Simulation summary

According to r2SCAN+U, ZnMn4F10 (R-3m) has a zinc electric field gradient (V$_{zz}$) of -1.53 ×10²¹ V/m², a Zn-site field-gradient asymmetry parameter of 0.10, a magnitude of C$_{Q}$(Zn) of 4.51 MHz and a highest Zn NQR frequency of 1.35 MHz.
According to DFT (r2SCAN), tetragonal YMg$_{2}$Ge (P4/mmm) has a real part of the relative permittivity at 633 nm of 8.9 and an ε$_{2}$ at 633 nm of 19.